DFT results

r2SCAN+rVV10 gives α-PbO2-type TiO2 with 1 Sr for Ti and 1 O vacancy in 12 formula units (lowest arrangement found, stress-free, space group P1) (remark: not checked against measurements; the α-PbO2-type cell is partly reconstructed; the α-PbO2-type cell's phonons weren't tested) an average length of the bonds to titanium of 1.917 Å, a Ti effective coordination number of 5, an average length of the bonds to strontium of 2.542 Å and a Sr effective coordination number of 7.5.